DFT results

GW (G₀W₀@PBE) run on HfSnO4 (Cmmm), (001) plane strained biaxially by +3% finished: calculated band gap = 3.42 eV